First-principles data

| crystal | symmetry | system | functional | remark | result |
|---|---|---|---|---|---|
| CaAg2Ge2 | I4/mmm | - | WC | - | electronic DOS in a window of about ±0.2 eV centered on the Fermi energy 0.299 states/eV per atom |
| NbPtZn | #187 | - | PBEsol | - | electronic DOS in a window of about ±0.2 eV centered on the Fermi energy 0.408 states/eV per atom; mean Fermi speed 5.835 10⁵ m/s; G<sub>VRH</sub> 98.24 GPa; modulus of elasticity (Hill average) 255.6 GPa; C<sub>11</sub> 386.9 GPa; C<sub>12</sub> 168.7 GPa |
| L21 FeCo<sub>2</sub>In | - | - | r2SCAN | - | electronic DOS in a window of about ±0.2 eV centered on the Fermi energy 0.677 states/eV per atom; mean Fermi speed 3.595 10⁵ m/s; near-E<sub>F</sub> spin polarization -50.44 %; maximum spin magnetic moment on a single atom 3.066 Bohr magnetons |
| ordered Hf<sub>0.5</sub>Zr<sub>0.5</sub>Ni | #38 | - | HSEsol+SOC | - | electronic DOS in a window of about ±0.2 eV centered on the Fermi energy 0.440 states/eV per atom; mean Fermi speed 4.014 10⁵ m/s |
| ScIr<sub>2</sub>In | #123 | - | TPSS | - | electronic DOS in a window of about ±0.2 eV centered on the Fermi energy 0.196 states/eV per atom; mean Fermi speed 5.512 10⁵ m/s |
| Rh<sub>2</sub>CuGa | #225 | - | LDA+SOC | - | electronic DOS in a window of about ±0.2 eV centered on the Fermi energy 0.998 states/eV per atom; mean Fermi speed 3.381 10⁵ m/s |
| Rh<sub>2</sub>PdZn<sub>3</sub> | #123 | -0.5% biaxial strain parallel to (100) | PBEsol | - | electronic DOS in a window of about ±0.2 eV centered on the Fermi energy 0.410 states/eV per atom; strain energy 0.395 meV per atom; ⟨σ<sub>∥</sub>⟩ (tension positive) -1.006 GPa |
| Li<sub>3</sub>RhO<sub>4</sub> | #65 | - | AM05+SOC | not the ground state | electronic DOS in a window of about ±0.2 eV centered on the Fermi energy 0.252 states/eV per atom; maximum spin magnetic moment on a single atom 0.894 Bohr magnetons; max. abs. orbital moment on a single atom 0.021 Bohr magnetons |